Computed values

S2Se in No. 1; HSE06 hybrid DFT; calculated smallest direct band-gap energy Eg,dir 3.02 eV; calculated band gap including spin-orbit coupling 2.41 eV
Al2Au2Sn in No. 139; r2SCAN meta-GGA; optical dielectric constant (real part, 633 nm) -22; ε″(633 nm) 25
Ca2Y4Sb3N2 in I4/mmm; r2SCAN+rVV10; calculated bandgap 0.0 eV
AsO4Sm in No. 88; r2SCAN shifted to the HSE06 gap (remark: 4f levels left out); E_onset (direct absorption, α = 1/μm) 6.20 eV; calculated absorption edge offset above Eg 0.04 eV; E_onset (direct absorption, α = 10/μm) 6.64 eV; direct optical absorption coefficient α at λ = 589 nm 0.00 per μm; ideal solar conversion efficiency of a 0.5 micron thick PV cell without phonon-assisted absorption 0.0 %
FeNb4S8 in No. 12; r2SCAN+rVV10; net magnetization 0.0 μB per atom
AlNb6Ta in No. 200; r2SCAN meta-GGA; E_form -0.1 eV atom⁻¹
BiPt7Sb2 in No. 139; r2SCAN meta-GGA; absorption cross section per unit volume of a small sphere in water from 400 to 700 nm 13 μm²/μm³; absorption cross section per unit volume of a small sphere in water from 700 to 1350 nm 3.4 μm²/μm³
CdTi in No. 129; r2SCAN meta-GGA; unscreened Drude plasma frequency ħω_p 4.24 eV; smallest eigenvalue of the unscreened plasma frequency tensor 3.68 eV; lowest bulk plasmon energy 11.62 eV; opaque-surface solar absorptance α_sol 40 %; luminous transmittance of a 10 nm thick film 17 %; spectral width of the hyperbolic regime 0.00 eV